Within GFN1-xTB (tight binding), LiAg3I4 (C2/m, monoclinic) is found to have a frequency of the lowest Γ-point optical mode (negative values denote imaginary frequencies) of 38.70 cm⁻¹.